First-principles data

Crystal	System	Functional	Remark	Result
pair of neutral V and Se atoms in vacuum	lowest-energy state found, separate α and β spatial orbitals	scalar-relativistic MP2	less sure, as one determinant describes the pair poorly; unlike r2SCAN's	N_α − N_β at R = 1.2 Å 3
In-Ga-Zn oxide (amorphous, 1:3:6 metal atomic ratio)	Zn atom (bonded to 5 O; 2.70 Å from the defect) at an O vacancy holding one H (charge -1; as H on metal; the missing O was bonded to 1 Ga and 2 Zn; nearest metals Ga at 1.5 Å, Zn at 1.7 Å, Zn at 1.8 Å, Zn at 2.7 Å and Ga at 3.3 Å)	LAK on r2SCAN geometries	such values missed their lab check; a learned potential made the glass; metals trap two of the electrons, and in HSE06 such forms are almost never as stable as charge +1	⁶⁷Zn quadrupole coupling C_Q (eQV_zz/h) 19.9 MHz
gas-phase dissociative ionization e⁻ + YCl3(NCMe) → YCl3 + MeCN⁺ + 2 e⁻	NCMe: acetonitrile	r2SCAN-D4//ωB97X-D3(BJ)	not checked against measurements	thermodynamic threshold (T = 0 K) 13.02 eV
AlEt3 adsorbed on bare Ge(100), with buckled dimers (p(2×2))	coverage 0.78 per nm², intact	r2SCAN+rVV10	at best metastable, as a reacted form is lower in r2SCAN+rVV10	energy cost of deforming the surface to its adsorbed geometry 0.11 eV; deformation energy of the adsorbate 0.39 eV; interaction energy of adsorbate and substrate frozen in their adsorbed geometries -1.83 eV; adsorption energy contribution from nonlocal vdW correlation -0.49 eV